DFT results

PBEsol predicts that Ni5Cu7 [P3m1] (at 4.5 GPa) has a computed band-gap energy of 0.00 eV.